Calculated properties

## tetragonal La3YSc4Sb4 (space group I4mm, tetragonal)
DFT-r2SCAN results
remark: without LO-TO splitting
highest zone-center phonon frequency: 238 cm-1

## cubic WNb (space group Fd-3m, cubic), same cell size and shape as TaNb
r2SCAN+rVV10 results
density of states within about 0.2 eV of the Fermi level: 0.789 states/eV per atom
mean Fermi velocity: 6.139 10⁵ m/s